Relaxed structures from a DFT study of Co on Al's site in InAl7N8 (Cm)

They can include metastable forms and reference structures, such as a clean host or a free molecule. Learned potentials proposed many of the starting structures, and made any amorphous part.

A periodic cell (Al27CoIn4N32, charge -1, net moment 3 μB), relaxed in HSE06:
64
Lattice="-5.0701 6.3149 5.4776 5.0701 6.3149 -5.4776 -5.1002 6.3149 -5.4806" pbc="T T T"
Al -0.04 11.032 -8.191
N -0.734 9.454 -7.447
Al -2.621 9.476 -7.311
Al -2.503 12.623 -7.297
Al -2.642 15.796 -7.305
N -0.63 12.511 -7.219
In -5.084 6.326 -5.468
N -2.973 6.316 -5.477
Al -0.036 6.311 -5.452
N 1.908 6.309 -5.452
N -3.162 9.477 -5.459
In -0.015 9.488 -5.496
N 2.085 9.486 -5.477
In -5.089 12.635 -5.485
N -2.991 12.634 -5.459
Al -5.123 9.472 -5.445
Al -0.041 12.613 -5.437
Al -5.121 15.796 -5.433
N -3.178 15.786 -5.438
N -5.803 8.019 -4.563
N -0.65 7.787 -4.489
Al -2.537 7.894 -4.514
Al 2.526 7.902 -4.523
N -5.757 10.952 -4.476
Al -2.556 11.053 -4.517
Al -2.548 14.209 -4.521
N -5.76 14.32 -4.471
N -5.756 17.263 -4.466
N -0.68 11.15 -4.444
N -3.184 4.717 -2.715
Al -0.019 4.752 -2.735
N 1.89 4.75 -2.716
Co -5.094 7.905 -2.709
N -3.048 7.916 -2.713
Al -0.041 7.876 -2.727
N 1.881 7.871 -2.706
Al -5.113 11.035 -2.724
N -3.191 11.04 -2.708
Al -0.024 11.072 -2.712
Al -5.103 14.224 -2.73
N -3.185 14.227 -2.709
N -0.703 6.301 -1.953
N -0.717 12.63 -1.953
N -5.868 9.573 -1.922
Al -2.499 3.163 -1.824
N -0.58 3.167 -1.827
Al -2.604 6.326 -1.834
Al -2.494 9.467 -1.829
N -0.566 9.483 -1.799
Al -7.585 12.631 -1.831
N -5.665 12.646 -1.827
Al -2.604 12.63 -1.82
N -3.148 6.317 0.03
In -5.076 9.464 -0.029
N -2.966 9.477 0.008
Al -2.538 4.737 0.956
N -5.738 7.784 1.01
Al -2.542 7.899 0.953
Al -7.618 11.054 0.954
Al -2.537 11.053 0.957
N -5.739 11.16 1.005
N -3.189 4.769 2.759
Al -5.096 7.878 2.755
N -3.178 7.879 2.765

A periodic cell (Al27CoIn4N32, charge -2, net moment 2 μB), relaxed in HSE06 with forces of up to 0.21 eV/Å left:
64
Lattice="-5.0701 6.3149 5.4776 5.0701 6.3149 -5.4776 -5.1002 6.3149 -5.4806" pbc="T T T"
Al -0.039 11.013 -8.197
N -0.738 9.439 -7.454
Al -2.623 9.476 -7.313
Al -2.516 12.619 -7.298
Al -2.658 15.807 -7.307
N -0.669 12.42 -7.194
Al -0.034 6.294 -5.46
N 1.91 6.311 -5.452
N -3.157 9.484 -5.463
In -0.024 9.504 -5.499
N 2.073 9.497 -5.475
N -3.006 12.641 -5.456
Al -0.039 12.641 -5.461
In -5.082 6.354 -5.432
Al -5.124 9.472 -5.433
Al -5.129 15.798 -5.438
N -3.195 15.784 -5.433
N -5.801 8.041 -4.558
N -0.634 7.785 -4.51
Al -2.526 7.897 -4.52
Al 2.548 7.912 -4.519
N -5.754 10.967 -4.489
Al -2.55 11.062 -4.519
Al -2.553 14.212 -4.519
N -5.759 14.318 -4.474
N -5.756 17.263 -4.469
N -0.678 11.164 -4.44
Al -0.018 4.741 -2.753
N -3.18 4.718 -2.725
N 1.888 4.744 -2.724
N -2.959 7.925 -2.731
Al -0.057 7.873 -2.737
N 1.871 7.873 -2.71
Al -5.116 11.043 -2.736
N -3.188 11.046 -2.709
Al -0.032 11.086 -2.709
Al -5.101 14.221 -2.732
N -3.185 14.233 -2.705
Co -5.073 7.83 -2.505
N -0.7 6.288 -1.969
N -5.93 9.662 -1.933
N -0.716 12.633 -1.928
Al -2.497 3.171 -1.817
N -0.582 3.172 -1.829
Al -2.613 6.345 -1.842
Al -2.496 9.462 -1.833
N -0.558 9.492 -1.802
Al -7.585 12.625 -1.832
Al -2.601 12.633 -1.814
N -5.665 12.659 -1.836
In -5.066 9.388 -0.111
N -3.138 6.317 0.035
In 0 6.325 -0.025
N -2.952 9.481 0.012
N -8.038 12.626 0
Al -7.592 11.043 0.941
Al -2.535 4.742 0.957
N -5.754 7.781 1.039
Al -2.54 7.9 0.95
N -5.715 11.12 0.981
Al -2.539 11.054 0.953
N -3.209 4.782 2.749
Al -5.101 7.878 2.77
N -3.18 7.878 2.765

A periodic cell (Al27CoIn4N32, charge +4), relaxed in HSE06:
64
Lattice="-5.0701 6.3149 5.4776 5.0701 6.3149 -5.4776 -5.1002 6.3149 -5.4806" pbc="T T T"
Al -0.018 10.999 -8.235
N -0.736 9.487 -7.417
N -0.589 12.714 -7.351
Al -2.638 9.483 -7.303
Al -2.583 12.644 -7.323
Al -2.697 15.764 -7.31
N -3 6.311 -5.46
Al -0.04 6.315 -5.452
Al -5.098 9.523 -5.455
N -3.185 9.488 -5.451
In -0.01 9.472 -5.478
N -2.981 12.638 -5.483
N -3.168 15.792 -5.463
N 1.915 6.322 -5.439
N 2.114 9.444 -5.447
Al -2.598 7.912 -4.566
N -0.719 7.781 -4.462
Al 2.469 7.877 -4.486
N -5.772 10.957 -4.467
Al -2.557 11.058 -4.527
N -0.674 11.169 -4.482
Al -2.582 14.222 -4.517
N -5.753 14.327 -4.468
N -5.772 17.244 -4.478
N -5.72 7.999 -4.353
Al -5.08 11.06 -2.753
N -3.197 4.697 -2.712
Al -0.04 4.754 -2.718
N 1.882 4.759 -2.706
Co -5.124 7.912 -2.714
N -3.313 7.905 -2.715
Al -0.052 7.874 -2.721
N 1.855 7.87 -2.708
N -3.185 11.04 -2.716
Al -0.034 11.066 -2.723
Al -5.119 14.225 -2.711
N -3.2 14.217 -2.712
N -0.767 6.323 -1.961
N -5.768 9.382 -1.998
N -0.718 12.639 -1.936
Al -2.519 3.138 -1.818
N -0.59 3.15 -1.791
Al -2.644 6.263 -1.798
Al -2.518 9.516 -1.81
N -0.614 9.467 -1.83
Al -7.61 12.616 -1.831
N -5.677 12.607 -1.809
Al -2.622 12.639 -1.818
N -3.171 6.308 0.033
In -0.011 6.323 -0.025
In -5.074 9.47 0.017
N -2.973 9.459 0.013
Al -0.019 9.468 0.004
In 0.001 12.607 -0.01
Al -5.087 6.338 0.065
Al -2.557 4.735 0.972
N -5.752 7.795 1.027
Al -2.547 7.875 0.966
Al -7.63 11.043 0.959
Al -2.567 11.06 0.97
N -5.744 11.154 0.998
N -3.175 4.736 2.774
Al -5.089 7.886 2.774
N -3.163 7.874 2.77

A periodic cell (Al27CoIn4N32, charge +4, net moment 2 μB), relaxed in HSE06 with forces of up to 0.23 eV/Å left:
64
Lattice="-5.0701 6.3149 5.4776 5.0701 6.3149 -5.4776 -5.1002 6.3149 -5.4806" pbc="T T T"
Al -0.014 10.993 -8.242
N -0.748 9.485 -7.423
N -0.588 12.71 -7.357
Al -2.645 9.476 -7.307
Al -2.586 12.647 -7.321
Al -2.686 15.762 -7.317
N -3.012 6.311 -5.467
Al -0.028 6.31 -5.453
Al -5.096 9.519 -5.453
In 0.008 9.465 -5.492
N -3.016 12.642 -5.483
N -3.153 15.781 -5.467
In -5.095 18.917 -5.485
N 1.916 6.319 -5.432
N -3.18 9.488 -5.448
N 2.111 9.459 -5.446
Al -2.595 7.899 -4.576
N -0.717 7.802 -4.464
Al 2.469 7.882 -4.489
N -5.762 10.972 -4.458
Al -2.587 11.063 -4.525
N -0.685 11.205 -4.477
Al -2.581 14.203 -4.51
N -5.777 17.214 -4.482
N -5.732 8.003 -4.357
N -5.776 14.365 -4.434
N -3.201 4.699 -2.712
Al -0.028 4.743 -2.712
N 1.884 4.762 -2.702
Co -5.117 7.917 -2.721
N -3.304 7.907 -2.721
Al -0.047 7.884 -2.729
N 1.851 7.873 -2.71
N -3.189 11.04 -2.713
Al -5.072 11.064 -2.74
Al -0.013 11.071 -2.704
Al -5.085 14.209 -2.67
N -3.196 14.22 -2.704
N -0.772 6.334 -1.967
N -5.774 9.38 -2.001
N -0.726 12.626 -1.935
Al -2.508 3.14 -1.816
N -0.59 3.15 -1.79
Al -2.648 6.265 -1.814
Al -2.524 9.517 -1.802
N -0.615 9.469 -1.837
Al -7.602 12.621 -1.821
N -5.677 12.606 -1.803
Al -2.615 12.636 -1.813
In 0.001 6.303 -0.051
N -3.156 6.313 0.029
Al -5.057 6.351 0.013
In -5.077 9.466 0.016
N -2.997 9.459 0.012
Al 0.011 9.481 -0.028
Al -2.547 4.732 0.973
N -5.754 7.763 1.029
Al -2.595 7.89 0.977
Al -7.643 11.049 0.955
Al -2.566 11.041 0.967
N -5.758 11.155 1.013
N -3.171 4.736 2.774
Al -5.084 7.873 2.789
N -3.18 7.87 2.778

A periodic cell (Al27CoIn4N32, charge -4), relaxed in HSE06 with forces of up to 0.13 eV/Å left:
64
Lattice="-5.0701 6.3149 5.4776 5.0701 6.3149 -5.4776 -5.1002 6.3149 -5.4806" pbc="T T T"
Al -0.037 11.136 -8.274
N -0.709 9.452 -7.486
Al -2.348 12.699 -7.454
Al -2.58 9.508 -7.33
Al -2.644 15.789 -7.316
N -0.55 12.339 -6.98
Al -0.041 6.312 -5.472
N 1.887 6.305 -5.463
Al -5.07 9.545 -5.49
N -3.12 9.514 -5.479
In -0.013 9.52 -5.521
N 2.08 9.48 -5.459
N -2.958 12.651 -5.495
Al -5.104 15.718 -5.471
N -3.166 15.766 -5.434
In -5.088 6.312 -5.265
Al 0.01 12.587 -5.311
N -5.78 8.167 -4.681
N -0.681 7.797 -4.544
Al -2.578 7.889 -4.512
N -5.726 10.999 -4.501
Al -2.526 11.084 -4.528
Al -2.526 14.192 -4.525
N -5.739 14.263 -4.488
N -5.784 17.086 -4.536
Al 2.62 7.836 -4.405
N -0.668 11.123 -4.353
Co -5.46 7.285 -3.002
Al -0.014 4.76 -2.768
Al -0.14 7.889 -2.758
N -3.151 4.683 -2.738
N 1.881 4.747 -2.723
N -3.012 7.927 -2.721
N 1.729 7.957 -2.686
Al -5.117 11.01 -2.737
N -3.189 11.053 -2.713
Al -5.087 14.222 -2.744
N -3.164 14.216 -2.709
Al -0.024 11.07 -2.636
N -0.751 6.283 -1.987
Al -2.685 6.332 -1.856
N -5.909 9.589 -1.95
N -5.658 12.649 -1.85
N -0.687 12.632 -1.862
Al -2.494 3.161 -1.801
N -0.574 3.196 -1.85
Al -2.531 9.457 -1.83
N -0.605 9.477 -1.792
Al -7.578 12.625 -1.833
Al -2.577 12.63 -1.792
In 0.058 6.32 -0.085
In -5.098 9.396 -0.107
N -2.999 9.466 0.012
N -8.019 12.613 -0.022
N -3.115 6.317 0.07
Al -7.593 11.044 0.94
Al -2.509 4.72 0.959
Al -2.519 7.904 0.954
N -5.716 11.13 0.967
Al -2.517 11.074 0.966
N -5.719 7.78 1.078
N -3.194 4.782 2.757
Al -5.08 7.877 2.825
N -3.159 7.886 2.774

A periodic cell (Al27CoIn4N32, charge -4), relaxed in HSE06:
64
Lattice="-5.0701 6.3149 5.4776 5.0701 6.3149 -5.4776 -5.1002 6.3149 -5.4806" pbc="T T T"
Al -0.018 11.127 -8.271
N -0.707 9.452 -7.485
Al -2.373 12.694 -7.443
Al -2.581 9.506 -7.329
Al -2.652 15.795 -7.313
N -0.578 12.324 -6.989
N 1.877 6.301 -5.467
Al -5.074 9.537 -5.493
N -3.125 9.511 -5.48
In -0.01 9.515 -5.522
N 2.077 9.48 -5.457
N -2.963 12.65 -5.488
Al -5.111 15.73 -5.462
N -3.172 15.77 -5.431
In -5.063 6.309 -5.263
Al -0.001 12.582 -5.327
N -5.792 8.152 -4.701
N -0.673 7.796 -4.54
Al -2.571 7.892 -4.513
N -5.73 10.993 -4.504
Al -2.528 11.079 -4.528
Al -2.526 14.194 -4.524
N -5.744 14.267 -4.489
N -5.799 17.098 -4.523
Al 2.61 7.827 -4.405
N -0.669 11.121 -4.36
Co -5.409 7.318 -2.977
Al -0.021 4.755 -2.769
Al -0.14 7.895 -2.752
N -3.137 4.675 -2.73
N 1.871 4.743 -2.718
N -2.983 7.94 -2.718
N 1.729 7.958 -2.676
Al -5.116 11.011 -2.743
N -3.189 11.056 -2.715
Al -5.084 14.223 -2.749
N -3.163 14.216 -2.709
Al -0.025 11.076 -2.641
N -0.745 6.285 -1.983
N -0.574 3.189 -1.851
Al -2.682 6.336 -1.86
N -5.918 9.603 -1.948
N -5.655 12.65 -1.86
N -0.686 12.633 -1.858
Al -2.49 3.154 -1.796
Al -2.523 9.467 -1.826
N -0.6 9.487 -1.788
Al -7.572 12.625 -1.84
Al -2.58 12.63 -1.791
In 0.055 6.32 -0.08
In -5.096 9.387 -0.115
N -3.001 9.465 0.011
N -7.994 12.615 -0.029
Al -5.119 12.621 0.001
N -3.124 6.316 0.063
Al -7.589 11.045 0.943
Al -2.513 4.723 0.956
Al -2.525 7.902 0.951
N -5.713 11.123 0.965
Al -2.529 11.076 0.97
N -5.72 7.776 1.073
N -3.197 4.784 2.755
Al -5.079 7.875 2.82
N -3.158 7.886 2.773

A periodic cell (Al27CoIn4N32, charge -3, net moment 1 μB), relaxed in HSE06 with forces of up to 0.15 eV/Å left:
64
Lattice="-5.0701 6.3149 5.4776 5.0701 6.3149 -5.4776 -5.1002 6.3149 -5.4806" pbc="T T T"
Al -0.04 11.03 -8.213
N -0.739 9.438 -7.467
Al -2.622 9.487 -7.328
Al -2.551 12.616 -7.306
Al -2.671 15.807 -7.322
N -0.74 12.36 -7.194
N 1.909 6.316 -5.453
N -3.151 9.495 -5.478
In -0.027 9.535 -5.511
N 2.072 9.498 -5.472
N -3.041 12.652 -5.463
In -5.062 6.366 -5.381
Al -5.122 9.467 -5.419
N -3.21 15.784 -5.444
Al -2.505 7.908 -4.55
N -0.617 7.787 -4.548
Al 2.548 7.914 -4.509
N -5.807 8.046 -4.54
N -5.743 10.971 -4.499
Al -2.546 11.085 -4.531
N -0.675 11.196 -4.453
Al -2.581 14.215 -4.51
N -5.754 14.318 -4.48
N -5.757 17.262 -4.477
Al -0.039 4.728 -2.78
Al -0.088 7.875 -2.758
N -2.895 7.976 -2.774
N -3.176 4.707 -2.739
N 1.861 4.742 -2.737
N 1.841 7.873 -2.714
Al -5.116 11.045 -2.745
N -3.183 11.068 -2.716
Al -0.036 11.107 -2.719
Al -5.105 14.222 -2.736
N -3.199 14.237 -2.69
Co -4.968 7.748 -2.407
N -0.727 6.282 -2.005
N -5.958 9.673 -1.98
Al -2.675 6.378 -1.87
N -0.705 12.633 -1.891
Al -2.498 3.175 -1.814
N -0.585 3.174 -1.813
Al -2.487 9.488 -1.837
N -0.551 9.505 -1.818
Al -7.586 12.625 -1.844
Al -2.59 12.643 -1.808
N -5.668 12.66 -1.85
In -5.041 9.284 -0.181
In -0.034 6.325 -0.059
N -3.103 6.304 0.045
Al -5.097 6.409 -0.03
N -2.907 9.506 0.012
Al -0.042 9.489 0.03
N -8.02 12.625 -0.01
Al -5.102 12.59 0.002
Al -2.538 7.907 0.936
Al -7.576 11.029 0.924
N -5.7 11.077 0.939
Al -2.524 4.738 0.959
Al -2.539 11.065 0.951
N -5.812 7.776 1.103
N -3.218 4.791 2.741
Al -5.111 7.878 2.79
N -3.183 7.883 2.758

A periodic cell (Al27CoIn4N32, charge +4, net moment 2 μB), relaxed in HSE06 with forces of up to 0.21 eV/Å left:
64
Lattice="-5.0701 6.3149 5.4776 5.0701 6.3149 -5.4776 -5.1002 6.3149 -5.4806" pbc="T T T"
Al -0.004 10.995 -8.246
N -0.725 9.49 -7.423
N -0.565 12.729 -7.36
Al -2.617 9.483 -7.319
Al -2.577 12.645 -7.324
Al -2.693 15.768 -7.31
N -2.997 6.318 -5.471
Al -0.014 6.312 -5.472
N 2.118 9.443 -5.453
Al -5.057 9.519 -5.49
N -3.155 9.49 -5.457
In 0.013 9.475 -5.494
N -2.977 12.633 -5.489
N -3.161 15.789 -5.464
N 1.929 6.323 -5.443
Al -2.592 7.903 -4.584
Al 2.467 7.878 -4.491
N -5.758 10.92 -4.452
Al -2.544 11.065 -4.525
N -0.659 11.181 -4.476
Al -2.584 14.218 -4.514
N -5.749 14.308 -4.462
N -5.766 17.253 -4.479
N -0.711 7.774 -4.447
N -5.708 8.028 -4.343
N -3.189 4.704 -2.713
Al -0.017 4.754 -2.72
N 1.897 4.767 -2.71
Co -5.094 7.917 -2.715
N -3.308 7.917 -2.721
Al -0.037 7.882 -2.705
N 1.863 7.875 -2.709
N -3.172 11.045 -2.716
Al -5.049 11.078 -2.736
Al -0.014 11.073 -2.712
Al -5.098 14.228 -2.711
N -3.19 14.228 -2.712
N -0.753 6.319 -1.961
N -5.76 9.381 -2.012
N -0.713 12.646 -1.943
Al -2.498 3.138 -1.822
N -0.575 3.156 -1.802
Al -2.625 6.25 -1.797
Al -2.503 9.533 -1.794
N -0.603 9.472 -1.824
Al -7.589 12.629 -1.833
N -5.664 12.611 -1.814
Al -2.604 12.652 -1.824
Al -5.055 6.341 0.044
N -3.146 6.307 0.032
In 0.014 6.335 -0.028
In -5.058 9.471 0.011
N -2.981 9.467 0.014
Al -0.013 9.465 0.015
In 0.019 12.593 -0.02
Al -2.559 4.723 0.976
N -5.753 7.776 1.024
Al -2.534 7.892 0.97
Al -7.633 11.052 0.953
Al -2.549 11.057 0.966
N -5.745 11.158 1
N -3.164 4.74 2.778
Al -5.066 7.884 2.78
N -3.159 7.878 2.767

A periodic cell (Al27CoIn4N32, charge +2, net moment 4 μB), relaxed in HSE06 with forces of up to 0.11 eV/Å left:
64
Lattice="-5.0701 6.3149 5.4776 5.0701 6.3149 -5.4776 -5.1002 6.3149 -5.4806" pbc="T T T"
Al -0.02 10.999 -8.219
N -0.733 9.474 -7.428
Al -2.623 9.475 -7.313
Al -2.555 12.628 -7.307
N -0.594 12.636 -7.288
Al -2.713 15.778 -7.311
N -2.991 6.32 -5.467
Al -5.087 9.531 -5.47
N -3.166 9.476 -5.451
In 0 9.481 -5.482
N 2.116 9.464 -5.46
N -2.973 12.631 -5.478
N -3.163 15.788 -5.457
Al -0.033 6.314 -5.449
N 1.925 6.32 -5.446
Al -5.124 15.785 -5.439
Al -2.539 7.9 -4.565
N -0.673 7.785 -4.475
Al 2.458 7.893 -4.505
N -5.752 10.95 -4.475
Al -2.539 11.059 -4.529
N -0.663 11.162 -4.46
Al -2.553 14.207 -4.52
N -5.752 14.318 -4.469
N -5.76 17.27 -4.469
N -5.758 8.052 -4.382
Al -5.072 11.083 -2.766
N -3.189 4.708 -2.714
Al -0.02 4.746 -2.732
N 1.895 4.758 -2.715
Co -5.095 7.901 -2.707
N -3.202 7.904 -2.71
Al -0.046 7.872 -2.726
N 1.871 7.869 -2.708
N -3.181 11.041 -2.716
Al -0.022 11.077 -2.716
Al -5.103 14.228 -2.725
N -3.191 14.227 -2.714
N -0.732 6.307 -1.968
N -5.814 9.438 -2.026
N -0.715 12.651 -1.932
Al -2.502 3.145 -1.822
N -0.58 3.157 -1.807
Al -2.607 6.268 -1.802
Al -2.487 9.515 -1.812
N -0.582 9.475 -1.814
Al -7.592 12.633 -1.831
N -5.669 12.616 -1.815
Al -2.61 12.646 -1.823
N -3.149 6.312 0.033
In 0.016 6.331 -0.019
In -5.057 9.455 0.005
N -2.972 9.472 -0.001
In -10.147 12.614 -0.002
Al -5.082 6.319 0.083
Al -2.535 4.733 0.961
N -5.74 7.794 1.014
Al -2.529 7.896 0.96
Al -7.626 11.049 0.952
N -5.743 11.146 0.984
Al -2.542 11.052 0.958
N -3.172 4.753 2.771
Al -5.079 7.886 2.761
N -3.168 7.877 2.765

A periodic cell (Al27CoIn4N32, charge +1, net moment 1 μB), relaxed in HSE06 with forces of up to 0.12 eV/Å left:
64
Lattice="-5.0701 6.3149 5.4776 5.0701 6.3149 -5.4776 -5.1002 6.3149 -5.4806" pbc="T T T"
Al -0.021 11.004 -8.216
N -0.732 9.466 -7.435
Al -2.622 9.476 -7.317
Al -2.518 12.627 -7.314
N -0.557 12.602 -7.275
Al -2.665 15.784 -7.327
In -5.088 6.328 -5.463
N -2.991 6.317 -5.478
Al -5.1 9.524 -5.456
N -3.166 9.486 -5.459
In -0.003 9.479 -5.486
N 2.11 9.471 -5.47
N -2.974 12.635 -5.49
N -3.16 15.788 -5.473
Al -0.04 6.319 -5.45
N 1.924 6.331 -5.447
Al -0.018 12.627 -5.41
Al -5.126 15.793 -5.448
Al -2.567 7.899 -4.561
N -0.691 7.791 -4.474
Al 2.501 7.907 -4.509
N -5.75 10.975 -4.491
Al -2.543 11.063 -4.532
N -0.667 11.159 -4.458
Al -2.55 14.209 -4.53
N -5.752 14.326 -4.476
N -5.757 17.268 -4.474
N -5.741 8.062 -4.42
Al -5.086 11.069 -2.766
N -3.185 4.701 -2.725
Al -0.029 4.752 -2.744
N 1.893 4.763 -2.715
Co -5.136 7.89 -2.707
N -3.235 7.887 -2.713
Al -0.039 7.877 -2.734
N 1.882 7.869 -2.711
N -3.184 11.045 -2.721
Al -0.027 11.077 -2.715
Al -5.104 14.225 -2.731
N -3.188 14.227 -2.721
N -0.743 6.317 -1.979
N -5.795 9.462 -2.035
N -0.714 12.647 -1.934
Al -2.499 3.148 -1.83
N -0.578 3.162 -1.813
Al -2.631 6.274 -1.809
Al -2.517 9.501 -1.821
N -0.6 9.47 -1.822
Al -7.591 12.635 -1.834
N -5.667 12.623 -1.822
Al -2.607 12.643 -1.827
N -3.15 6.314 0.037
In 0.013 6.344 -0.032
In -5.073 9.457 -0.032
N -2.974 9.48 0
Al -7.621 11.05 0.941
Al -2.531 4.738 0.955
N -5.738 7.792 1.007
Al -2.532 7.902 0.953
N -5.739 11.147 0.978
Al -2.54 11.057 0.954
N -3.176 4.755 2.764
Al -5.085 7.885 2.754
N -3.172 7.88 2.76

A periodic cell (Al27CoIn4N32, charge +3, net moment 3 μB), relaxed in HSE06 with forces of up to 0.12 eV/Å left:
64
Lattice="-5.0701 6.3149 5.4776 5.0701 6.3149 -5.4776 -5.1002 6.3149 -5.4806" pbc="T T T"
Al -0.018 10.996 -8.209
N -0.724 9.471 -7.412
Al -2.619 9.472 -7.299
Al -2.563 12.632 -7.315
N -0.59 12.647 -7.277
Al -2.719 15.774 -7.299
In -5.073 6.304 -5.463
N -2.988 6.32 -5.455
Al -5.082 9.528 -5.46
In -0.001 9.48 -5.471
N -2.955 12.627 -5.46
Al -0.031 6.312 -5.436
N 1.927 6.323 -5.429
N -3.165 9.472 -5.438
N 2.127 9.467 -5.44
Al -5.122 15.794 -5.43
N -3.161 15.791 -5.448
Al -2.536 7.897 -4.557
N -0.664 7.79 -4.466
Al 2.453 7.886 -4.482
N -5.734 10.955 -4.468
Al -2.541 11.036 -4.505
N -0.658 11.163 -4.453
Al -2.554 14.23 -4.498
N -5.735 14.319 -4.459
N -5.757 17.27 -4.456
N -5.749 8.048 -4.359
N -3.18 4.709 -2.704
Al -0.02 4.744 -2.725
N 1.901 4.755 -2.699
Co -5.089 7.903 -2.698
N -3.203 7.897 -2.703
Al -0.048 7.876 -2.717
N 1.866 7.869 -2.691
N -3.174 11.037 -2.699
Al -5.066 11.083 -2.747
Al -0.022 11.08 -2.701
Al -5.096 14.225 -2.707
N -3.183 14.227 -2.699
N -0.72 6.307 -1.953
N -5.8 9.421 -2.015
N -0.709 12.65 -1.915
Al -2.5 3.145 -1.813
N -0.574 3.155 -1.794
Al -2.611 6.266 -1.792
Al -2.486 9.511 -1.797
N -0.58 9.474 -1.806
Al -7.586 12.631 -1.816
N -5.663 12.613 -1.805
Al -2.605 12.647 -1.803
N -3.145 6.312 0.044
In -0.003 6.336 -0.011
In -5.057 9.454 0.011
N -2.96 9.468 0.018
Al -5.079 6.32 0.088
Al -2.536 4.741 0.979
N -5.737 7.789 1.02
Al -2.525 7.89 0.975
Al -7.616 11.05 0.957
N -5.733 11.14 0.993
Al -2.538 11.058 0.971
N -3.164 4.751 2.781
Al -5.078 7.88 2.774
N -3.16 7.876 2.775

A periodic cell (Al27CoIn4N32, charge +3, net moment 1 μB), relaxed in HSE06:
64
Lattice="-5.0701 6.3149 5.4776 5.0701 6.3149 -5.4776 -5.1002 6.3149 -5.4806" pbc="T T T"
Al -0.004 11.002 -8.23
N -0.722 9.49 -7.41
Al -2.62 9.478 -7.3
Al -2.562 12.644 -7.331
N -0.573 12.711 -7.325
Al -2.69 15.769 -7.298
N -2.989 6.313 -5.464
In 0.011 9.467 -5.467
N -2.938 12.639 -5.461
N -3.162 15.795 -5.452
Al -0.038 6.314 -5.424
N 1.926 6.323 -5.428
Al -5.077 9.511 -5.442
N -3.162 9.477 -5.442
N 2.139 9.457 -5.435
Al -5.124 15.795 -5.443
Al -2.56 7.892 -4.566
N -0.691 7.79 -4.456
Al 2.477 7.879 -4.481
N -5.727 10.948 -4.459
Al -2.54 11.03 -4.504
N -0.656 11.172 -4.479
Al -2.565 14.248 -4.494
N -5.724 14.317 -4.457
N -5.756 17.262 -4.465
N -5.714 8.003 -4.338
N -3.179 4.707 -2.702
Al -0.025 4.75 -2.716
N 1.898 4.762 -2.695
Co -5.112 7.915 -2.706
N -3.283 7.905 -2.708
Al -0.047 7.881 -2.717
N 1.863 7.874 -2.695
N -3.17 11.041 -2.701
Al -5.06 11.065 -2.738
Al -0.024 11.076 -2.712
Al -5.1 14.227 -2.699
N -3.182 14.231 -2.697
N -5.765 9.384 -1.994
N -0.735 6.319 -1.95
N -0.711 12.642 -1.928
Al -2.496 3.147 -1.805
N -0.57 3.151 -1.782
Al -2.626 6.268 -1.793
Al -2.507 9.513 -1.792
N -0.601 9.474 -1.814
Al -7.587 12.625 -1.818
N -5.659 12.609 -1.801
Al -2.606 12.645 -1.805
N -3.14 6.308 0.047
In -0.019 6.326 -0.005
In -5.057 9.465 0.027
N -2.96 9.464 0.03
In -10.145 12.604 0
Al -5.063 6.338 0.083
Al -2.528 4.731 0.979
N -5.74 7.79 1.023
Al -2.526 7.887 0.972
Al -7.615 11.055 0.96
N -5.734 11.146 1.007
Al -2.536 11.058 0.974
N -3.158 4.743 2.779
Al -5.082 7.88 2.78
N -3.155 7.876 2.77

A periodic cell (Al27CoIn4N32, charge +3, net moment 1 μB), relaxed in DD-RSH-CAM with forces of up to 0.16 eV/Å left:
64
Lattice="-5.0701 6.3149 5.4776 5.0701 6.3149 -5.4776 -5.1002 6.3149 -5.4806" pbc="T T T"
Al 0.002 10.956 -8.233
N -0.739 9.457 -7.432
Al -2.631 9.475 -7.307
Al -2.588 12.633 -7.309
Al -2.697 15.789 -7.306
N -0.629 12.527 -7.239
N -2.991 6.316 -5.468
Al -5.081 9.528 -5.465
In 0.006 9.484 -5.478
N 2.125 9.464 -5.454
N -2.988 12.648 -5.467
Al -5.071 15.813 -5.493
N -3.156 15.788 -5.451
Al -0.028 6.312 -5.436
N 1.928 6.314 -5.438
N -3.163 9.487 -5.447
Al -2.529 7.897 -4.59
N -0.665 7.792 -4.476
Al 2.465 7.885 -4.503
N -5.78 8.039 -4.481
N -5.748 10.983 -4.456
Al -2.54 11.06 -4.515
N -0.671 11.16 -4.465
Al -2.534 14.215 -4.509
N -5.752 17.223 -4.473
N -5.774 14.363 -4.421
N -3.182 4.702 -2.715
Al -0.021 4.748 -2.732
N 1.893 4.759 -2.707
Co -5.114 7.918 -2.692
N -3.096 7.904 -2.715
Al -0.036 7.885 -2.737
N 1.885 7.876 -2.701
N -3.174 11.043 -2.708
Al -5.061 11.097 -2.741
Al -0.019 11.088 -2.724
Al -5.067 14.21 -2.658
N -3.178 14.225 -2.707
N -0.733 6.331 -1.958
N -5.838 9.548 -1.94
N -0.713 12.64 -1.939
Al -2.49 3.145 -1.813
N -0.576 3.167 -1.801
Al -2.607 6.249 -1.793
Al -2.476 9.534 -1.791
N -0.571 9.479 -1.82
Al -7.598 12.628 -1.823
N -5.672 12.626 -1.803
Al -2.596 12.641 -1.812
N -3.144 6.307 0.039
In 0.028 6.299 -0.048
In -5.059 9.475 0.032
N -2.961 9.465 0.017
In -10.152 12.614 -0.007
Al -5.073 6.318 0.119
Al -2.534 4.728 0.978
N -5.729 7.794 1.024
Al -2.595 7.886 0.975
Al -2.541 11.047 0.965
Al -7.61 11.06 0.952
N -5.739 11.165 1.007
N -3.176 4.753 2.773
Al -5.083 7.885 2.776
N -3.172 7.878 2.778
